Simulation summary

DFT (r2SCAN) run on Σ5 (210)[001] symmetric tilt grain boundary in diamond-cubic C (remark: not checked against measurements) finished: GB energy = 2.876 J m-2, ΔV/A = 0.06 Å